Task: estimate the r2SCAN meta-GGA result for PdZrGe$_2$ (space group P4/nmm, tetragonal) (on the lattice of ZrCoGe2).
Answer: N(E) within ~0.2 eV of E$_F$ 0.464 states/eV per atom

Q: What does vdW-DF3-opt1 give for ordered In$_{0.75}$Ga$_{0.25}$As (space group Amm2, orthorhombic) (+4.5% biaxial strain in the (001) plane)?
A: The E$_{strain}$ is 29.61 meV per atom and the average in-plane stress (σ$_{xx}$ + σ$_{yy}$)/2 (tensile > 0) is 3.634 GPa.

Q: What does DFT (PBEsol) give for Cr4RhPt (space group F-43m)?
A: The volume per atom is 12.1 Å³/atom.

Q: What does GW (G0W0 from HSE06) give for Bi$_2$CaGeO$_6$ (space group R3, rhombohedral)?
A: The theoretical min. direct gap is 4.514 eV and the median optical transition energy is 7.642 eV.

Q: What does HSE06 hybrid DFT give for SnSeO (space group P3$_1$, trigonal) (-1% biaxial strain in the (0001) plane)?
A: The theoretical min. direct gap is 2.375 eV.

Task: estimate the r2SCAN meta-GGA result for Mg4PdHg2 (space group R-3m) (on the lattice of Mg4PdZn2).
Answer: mean nearest-neighbor separation 2.723 Å and average of the 11 shortest interatomic distances from the Hg site 2.874 Å

Q: What does rev-vdW-DF2 give for ordered Mo$_{0.5}$W$_{0.5}$Al$_3$ (space group C2/m, monoclinic)?
A: The magnetic moment per atom is 0.07 μ_B/atom.

Task: estimate the DFT (PBEsol) result for In2AlSb3 (space group I4/mmm) (-3% uniaxial strain along [110]).
Answer: volume per atom 25.5 Å³/atom

Task: estimate the DFT-LDA result for TiBaAs$_2$O$_8$ (space group P-3, trigonal).
Answer: theoretical min. direct gap 3.095 eV

Q: What does rev-vdW-DF2 give for WTe2 (space group P-6m2) (-1.5% biaxial strain in the (0001) plane) (remark: doubtful: two programs disagree under rev-vdW-DF2)?
A: The hole effective mass (harmonic mean over directions) is 0.680 m_e.

Task: estimate the HSE06 hybrid DFT result for MoCrC$_2$ (space group P-6m2, hexagonal).
Answer: C13 195.9 GPa, C33 930.2 GPa, C44 294.2 GPa, Hill-averaged Poisson ratio 0.221, longitudinal acoustic velocity (polycrystalline average) 9.727 km/s and isotropic aggregate V$_S$ 5.822 km/s

Task: estimate the MACE-MPA-0 (machine-learned potential) result for Pb$_2$RuCaO$_6$ (space group R3, rhombohedral) (R3 order with 71% unlike pairs).
Answer: volume per atom 14.8 Å³/atom

Task: estimate the r2SCAN meta-GGA result for GaS (space group P6$_3$/mmc, hexagonal) (started as NiAs type).
Answer: ⟨v$_F$⟩ 7.657 10⁵ m/s

Q: What does r2SCAN+rVV10 give for Mo$_3$TiS$_2$Te$_6$ (space group P3m1, trigonal) (at 4.5 GPa)?
A: The ΔV/V is -8.215 %.

Task: estimate the HSE06+D3 result for CO$_2$ (space group Pbcn, orthorhombic) (at 4.5 GPa).
Answer: average electron effective mass 0.75 m_e

Q: What does r2SCAN+D3(BJ) give for Zn$_2$Cd$_2$Se$_3$Te (space group C2, monoclinic)?
A: The average electron effective mass is 0.10 m_e.

Q: What does DFT (PBEsol) give for NbMoGe$_2$ (space group P-6m2, hexagonal) (at 5 GPa)?
A: The reflectivity at 589 nm is 38.67 %, the optical constant n at 589 nm is 2.655, the optical constant n at 193 nm is 2.000 and the absorption index k at 193 nm is 2.048.

Q: What does DFT (PBEsol) give for Ti$_4$N$_3$ (space group I4/mmm, tetragonal)?
A: The theoretical band gap is 0.00 eV.

Task: estimate the r2SCAN meta-GGA result for Al$_2$Fe$_9$Ge (space group P-3m1, trigonal).
Answer: volume per atom 12.1 Å³/atom

Task: estimate the r2SCAN meta-GGA result for La2AgAuGa4 (space group Amm2).
Answer: heat of formation -0.64 eV/atom

Q: What does r2SCAN meta-GGA give for HfV2In (space group P4/mmm) (remark: not the ground state; doubtful)?
A: The volume per atom is 17.2 Å³/atom.

Q: What does MACE-MPA-0 (machine-learned potential) give for IrY$_6$O$_{12}$ (space group R-3, rhombohedral) (+3% uniaxial strain along [0001])?
A: The E$_{strain}$ is 6.521 meV per atom and the uniaxial stress σ (positive in tension) is 4.827 GPa.

Q: What does OFR2 give for RhPbRbF$_6$ (space group F-43m, cubic) (at 6 GPa) (remark: doubtful)?
A: The hole effective mass (harmonic mean over directions) is 4.505 m_e.

Task: estimate the DFT (PBEsol) result for ordered Hf$_{0.25}$Ti$_{0.75}$O$_2$ (space group Cm, monoclinic) (-1% biaxial strain in the (100) plane).
Answer: E$_{strain}$ 2.143 meV per atom and average in-plane stress (σ$_{xx}$ + σ$_{yy}$)/2 (tensile > 0) -2.673 GPa

Task: estimate the HSE06 hybrid DFT result for Mg$_3$Cr (space group I4/mmm, tetragonal).
Answer: N(E) within ~0.2 eV of E$_F$ 0.361 states/eV per atom, spin polarization around the Fermi energy -13.40 % and largest local magnetic moment (spin contribution) 4.376 μB

Task: estimate the HSE06 hybrid DFT result for Zn$_2$Ni$_4$Hf$_3$ (space group C2/m, monoclinic).
Answer: theoretical band gap 0.00 eV

Q: What does evGW0@PBEsol give for Al$_8$N$_2$AsP$_3$Sb$_2$ (space group C2, monoclinic)?
A: The theoretical min. direct gap is 1.512 eV and the median optical transition energy is 5.008 eV.

Q: What does rev-vdW-DF2 give for Ta$_3$TiSSe$_7$ (space group Pm, monoclinic)?
A: The heat of formation is -0.90 eV/atom.

Q: What does DFT (PBEsol) give for Mg$_5$Hg$_3$S$_7$Se (space group P3m1, trigonal) (-2% biaxial strain in the (0001) plane)?
A: The hole effective mass (harmonic mean over directions) is 0.388 m_e, the E$_{strain}$ is 5.662 meV per atom and the average in-plane stress (σ$_{xx}$ + σ$_{yy}$)/2 (tensile > 0) is -1.858 GPa.

Q: What does HSE06 hybrid DFT give for Al$_4$SrBaS$_8$ (space group C222, orthorhombic)?
A: The unit-cell parameter a is 5.926 Å, the unit-cell edge length b is 10.78 Å, the c-axis length is 10.86 Å, the crystallographic density D$_x$ is 2.823 g cm⁻³, the mean nearest-neighbor separation is 2.384 Å and the smallest first-neighbour distance of strontium is 3.138 Å.

Q: What does DFT (PBEsol) give for CdPbAs2 (space group I-42d)?
A: The heat of formation is 0.07 eV/atom.

Task: estimate the CAM-B3LYP result for Rb3SeO4F (space group I4/mcm).
Answer: theoretical band gap 9.20 eV